r2SCAN meta-GGA run on Ta_W substitutional defect at the (114) symmetric [11̄0]-tilt grain boundary in C11b WSi₂, W substitutional site, 2.5 Å off the boundary plane, 1 solute/0.82 nm² (remark: not checked against measurements) finished: segregation energy relative to a substitutional site in bulk WSi₂ (negative = favorable segregation) = -0.02 eV